crystal & symmetry & system & method & ionization energy [eV] \\
\hline
SnSSe & P21/m & sheet, 1 layer & DFT (LDA) & 6.3 \\